Simulation summary

[r2SCAN+U] ScVO3 in Ibca, orthorhombic: shear modulus = 87 GPa, Young's modulus = 228 GPa
[DFT-r2SCAN] Y2Si2O7 in P21/m, (001) surface: surface energy = 1.1 J/m²
[diffusion Monte Carlo on cohesion (with LDA's fixed nodes)] K2Te3 in Pnma, orthorhombic: cohesive energy by diffusion Monte Carlo = 2.65 eV per atom
[r2SCAN+rVV10] SrGeSe2 in Pmc21: bulk modulus = 43 GPa
[DFT-HSE06] Cr2SiO4 in Fddd, orthorhombic: largest atomic moment = 3.01 μB, magnetisation = 0.00 T, lead of parallel spins over the best other order = -136 meV per magnetic atom
[r2SCAN+rVV10] (001) Ba4Ti3O10 surface in I4/mmm, tetragonal: surface energy = 0.6 J/m²
[DFT-r2SCAN] Ti5Al2C3 in R-3m: bulk modulus = 159 GPa
[DFT-r2SCAN] KAl3Si3O10(OH)2 in Cc: net magnetic moment = 0.0 μB per atom